{"formula": "TeSeO4", "sg": "Ima2", "case": "As on Se's site", "xc": "derived from HSE06, and from the study of a defect (r²SCAN, against HSE06's band edges, with one trapped carrier's self-interaction removed)", "depth of the dopant acceptor level from the nearest band edge [eV]": 1.00}
{"formula": "Zn3WN4 (zinc tungsten nitride)", "sg": "No. 31", "case": "lithium dopant on a zinc site (Li_Zn)", "xc": "derived from HSE06 and from a hydrogen-like model (on r²SCAN's band mass)", "depth of the dopant acceptor level from the nearest band edge [eV]": 0.12}